Calculated properties

- rock-salt BaO: PET-OMAD-S (machine-learned potential) volume 21 Å³ per atom
- TiCrC2 (space group P4/mmm), on the lattice of TiNbC2: PET-OMat-S (machine-learned potential) (remark: without LO-TO splitting) highest zone-center phonon 532 cm⁻¹
- rock-salt InN (space group Fm-3m): GGA-PBE longitudinal speed of sound in a polycrystal 5.898 km/s, transverse speed of sound in a polycrystal 3.419 km/s, elastic Debye temperature 477.8 K; vs expt.: InN (P63mc): Debye temperature = 674 K (300 K)
- Cs2PdF6 (space group Fm-3m): r²SCAN (remark: doubtful) hole mass (harmonic mean over directions) 5.689 m_e
- Cd3Se4 (space group C2/m): GGA-PBEsol volume 25 Å³ per atom
- Ga3Al2InN3P3 (space group P31m), +3% biaxial strain in the (11-20) plane, other dimensions held: GGA-PBE calculated band gap 0.0 eV
- AlB3N4 (space group Pmm2), at 2 GPa: GFN1-xTB (tight binding) volume 10 Å³ per atom
- ordered Cs0.5Rb0.5Br4 (space group Pc): GGA-PBE (remark: doubtful) hole mass (harmonic mean over directions) 3.548 m_e
- Hf2Zr2NbN5 (space group Cm): GGA-PBEsol density 10.28 g/cm³, mean distance to the nearest neighbour 2.218 Å, lattice constant a 10.05 Å, lattice constant b 4.488 Å, lattice constant c 7.103 Å, β of the conventional cell 134.9 °
- Nb2RuPt (space group P4/mmm): r²SCAN+rVV10 (remark: doubtful: it includes the strain energy of another functional's geometry) formation energy -0.4 eV per atom
- LuIn3 (space group Pm-3m): PBE+D3(BJ) (remark: doubtful) density of states within about 0.2 eV of the Fermi level 0.414 states/eV per atom
- wurtzite BN, -3% uniaxial strain along [11-20], other dimensions held: GGA-PBEsol mean distance to the nearest neighbour 1.534 Å, shortest distance from N to its first shell of neighbours 1.534 Å, longest distance from N to its first shell of neighbours 1.572 Å
- HfGeSi4N8 (space group Pm): GFN1-xTB (tight binding) (remark: doubtful) electron effective mass 6.88 electron masses
- Rb3Fe2F9 (space group P6_3/mmc): PBE+U largest spin moment on one atom 4.390 μB
- SnCd2Zn3O6 (space group P3m1): GGA-PBE volume 15 Å³ per atom
- Cd2ZnS2Se (space group Imm2): LDA (VWN) calculated smallest direct gap 0.891 eV
- ordered Zr0.5Ti0.5NbSi2 (space group Pmm2), at 10 GPa: GGA-PBE density of states within about 0.2 eV of the Fermi level 0.525 states/eV per atom
- LaYCo6Sn4 (space group P6/mmm): GGA-PBE (remark: doubtful) density of states within about 0.4 eV of the Fermi level 0.895 states/eV per atom
- Nb3V3Sn2 (space group R32): DFT-LDA formation energy -0.1 eV per atom
- YScGaN3 (space group Cm), +4.5% biaxial strain in the (001) plane: vdW-DF-cx calculated smallest direct gap 0.766 eV
- Ga3Ge2 (space group P4/mbm): r²SCAN volume 19 Å³ per atom
- GaAlSe3 (space group Cm): HSE06@PBE calculated smallest direct gap 1.638 eV
- MnFe2Co2 (space group Fmmm), -1% biaxial strain in the (001) plane: GGA-PBE volume 11 Å³ per atom
- SrHF (space group F-43m): DFT-LDA static dielectric constant 8